First-principles data

| Crystal | Space group | System | Theory | Result | observed |
|---|---|---|---|---|---|
| BaBi2Ta2O9 | I4/mmm, No. 139 | - | HSE06 | enthalpy of formation -2.37 eV atom⁻¹ | - |
| Zr4NiP | I422, No. 97 | - | r2SCAN | V/N 18.4 Å³/atom | - |
| TiW5 | Cmmm | (110) surface | r2SCAN | E_vac − EF 4.03 eV | - |
| TaW4 | R-3m, No. 166 | - | r2SCAN | enthalpy of formation -0.08 eV atom⁻¹ | - |
| Cd2GeO4 | Imma, No. 74 | - | HSE06 | calculated Eg 1.92 eV | Cd2GeO4 (amorphous): optical gap 3.4 eV |
| Pd3CuGa4 | R3, No. 146 | - | anisotropic Eliashberg theory in r²SCAN | superconducting transition temperature from anisotropic Eliashberg theory with the r2SCAN functional 0.0 K | - |
| EuB2S4 | P21/c, No. 14 | - | r2SCAN | enthalpy of formation -1.07 eV atom⁻¹ | - |
| La4In2O | I4/mmm, No. 139 | (103) face | PBEsol | specific surface energy 0.90 J/m² | - |